Calculated properties

a-InGaZnO4 at a low density of 4.75 g/cm³, Ga atom (bonded to 4 O; 4.00 Å from the defect) at an O vacancy (charge 0; the missing O was bonded to 3 In; nearest metals In at 1.8 Å, In at 1.9 Å, In at 2.3 Å, Ga at 3.2 Å and Zn at 3.6 Å) by r2SCAN meta-GGA (remark: such values missed their lab check; a learned potential made the glass) → ⁷¹Ga C_Q 11.2 MHz, quadrupolar asymmetry 0.60